r2SCAN+rVV10//rev-vdW-DF2 gives CCHCHCC adsorbed on the mixed aluminum/cobalt-terminated (110) face of CoAl already carrying 13.2 aluminum adatoms per square nanometer (0.91 nm² cell) (remark: the same calculation in rev-vdW-DF2 missed its lab check on clean surfaces; the clean surface was searched harder than the layer; the slab's lower magnetic state isn't used) a ΔΔE_ads vs. clean surface (positive = weaker binding) of 1.07 eV.

rev-vdW-DF2 predicts that TiBr4 adsorbed on Al-terminated Al3Ti(110) precovered with 7.1 CH3 per nm² (1.4 nm² cell) (remark: this method missed its lab check on clean surfaces; an adsorbed state may be short-lived; the program warned about an electronic state; the layer has a lower arrangement that the search missed; the search may have missed a lower arrangement of the layer; the layer is metastable; it binds differently on the clean surface) has a ΔΔE_ads vs. clean surface (positive = weaker binding) of 1.88 eV.

optB88-vdW//rev-vdW-DF2 gives HCO adsorbed on Ir(211) precovered with hexafluoroacetylacetonate at 1.6 per nm² (1.82 nm² cell, hfac: hexafluoroacetylacetonate) (remark: the same calculation in rev-vdW-DF2 missed its lab check on clean surfaces; the clean surface's cell may differ in width) a ΔΔE_ads vs. clean surface (positive = weaker binding) of -0.04 eV.

optB88-vdW//rev-vdW-DF2 predicts that SiH3CH3* on acac-precovered NiSi(111) (mixed Ni–Si termination, 1.9 acac ligands/nm²) (1.54 nm² cell, acac: acetylacetonate) (remark: the same calculation in rev-vdW-DF2 missed its lab check on clean surfaces; the clean surface's cell may differ in width) has a ΔΔE_ads vs. clean surface (positive = weaker binding) of -0.09 eV.

r2SCAN+rVV10//rev-vdW-DF2 predicts that MoOCl4 adsorbed on Si-precovered Mo(110) with 10.7 Si atoms per nm² (1.12 nm² cell) (remark: the same calculation in rev-vdW-DF2 missed its lab check on clean surfaces; the surface itself rearranges; an adsorbed state may be short-lived; it may split as it lands; a ligand has nearly left the adsorbed molecule; the clean surface was searched harder than the layer) has a ΔΔE_ads vs. clean surface (positive = weaker binding) of 3.54 eV.

rev-vdW-DF2 gives NH2 on EtCp-precovered Rh(211) (1.7 EtCp/nm²) (1.78 nm² cell) (remark: this method missed its lab check on clean surfaces; the clean surface's cell may differ in width) a ΔΔE_ads vs. clean surface (positive = weaker binding) of 0.09 eV.

RPBE//rev-vdW-DF2 gives CH3CH2OH adsorbed on Ru(0001) precovered with 1.3 hfac per nm² (1.59 nm² cell, hfac: hexafluoroacetylacetonate) (remark: the same calculation in rev-vdW-DF2 missed its lab check on clean surfaces; the clean surface's cell may differ in width) a ΔΔE_ads vs. clean surface (positive = weaker binding) of -0.30 eV.

r2SCAN+rVV10//rev-vdW-DF2 predicts that SiH3CH3 on Si-terminated C54 TiSi2(111) with 8.8 preadsorbed Br atoms per nm² (1.36 nm² cell) (remark: the same calculation in rev-vdW-DF2 missed its lab check on clean surfaces; the surface itself rearranges; an adsorbed state may be short-lived; the layer has a lower arrangement that the search missed; the search may have missed a lower arrangement of the layer; may include a further rebuilding of the surface; the layer is metastable; it binds differently on the clean surface) has a ΔΔE_ads vs. clean surface (positive = weaker binding) of 0.18 eV.

optB88-vdW//rev-vdW-DF2 predicts that SiH3N(CH3)2(ads) on NiSi2(111) (Si-term., 5.2 CH2CHCH2/nm² preadsorbed) (1.15 nm² cell) (remark: the same calculation in rev-vdW-DF2 missed its lab check on clean surfaces; the surface itself rearranges; the layer has a lower arrangement that the search missed; the search may have missed a lower arrangement of the layer; it binds differently on the clean surface) has a ΔΔE_ads vs. clean surface (positive = weaker binding) of 0.28 eV.

optB88-vdW//rev-vdW-DF2 predicts that AlH(CH3) adsorbed on Al-terminated θ-CuAl2(001) precovered with 2.2 Me-amd per nm² (1.83 nm² cell, Me-amd: N,N'-dimethylacetamidinate) (remark: the same calculation in rev-vdW-DF2 missed its lab check on clean surfaces; the layer has a lower arrangement that the search missed; the clean surface's cell may differ in width) has a ΔΔE_ads vs. clean surface (positive = weaker binding) of -0.22 eV.

r2SCAN+rVV10//rev-vdW-DF2 gives SiH3SiH2 on Ru/Si-terminated RuSi(110) (CsCl type) with 14.4 Si/nm² precoverage (0.97 nm² cell) (remark: the same calculation in rev-vdW-DF2 missed its lab check on clean surfaces; the surface itself rearranges; a bond is so stretched that an adsorbate may be little more than its pieces; an adsorbed state may be short-lived; the clean surface was searched harder than the layer) a ΔΔE_ads vs. clean surface (positive = weaker binding) of 2.14 eV.

RPBE//rev-vdW-DF2 predicts that HF adsorbed on Al-terminated RuAl(100) precovered with 14.9 F per nm² (1.07 nm² cell) (remark: the same calculation in rev-vdW-DF2 missed its lab check on clean surfaces; the surface itself rearranges; an adsorbed state may be short-lived) has a ΔΔE_ads vs. clean surface (positive = weaker binding) of -0.01 eV.